- Al3AuLa3 (C2/m), neutral Au-on-Al antisite (next to 2 Al), 42 atoms per supercell, pure elements as reference: MACE-MPA-0 (machine-learned potential) E_f -0.8 eV
- Ga2RhRu (P4/mmm), neutral Rh vacancy defect, 32 atoms per supercell, pure elements as reference: BEEF-vdW (remark: doubtful: it includes the strain energy of another functional's geometry) E_f 1.3 eV